AgPd3Zn2Si4 in C2 by r2SCAN → density of states within about 0.4 eV of the Fermi energy 0.270 states/eV per atom, Hill shear modulus 42.39 GPa, polycrystalline Young's modulus (Hill) 113.6 GPa, ΔH_mix relative to Pd2ZnSi2 (C2/m) and Ag2ZnSi2 (C2/m) -5.558 meV per atom, νH 0.340, speed of sound (longitudinal, polycrystalline) 5.077 km s⁻¹
LaNiCuGa in R3m by PET-OMat-S (machine-learned potential) (remark: without LO-TO splitting) → highest optical phonon frequency at Γ 219 cm^-1
CaAuAl in P4/nmm by PET-OMAD-S (machine-learned potential) (remark: without LO-TO splitting) → highest optical phonon frequency at Γ 289 cm^-1
Sc2Sb2Se3Te3 in Cm by rVV10 (remark: without LO-TO splitting) → highest optical phonon frequency at Γ 241 cm^-1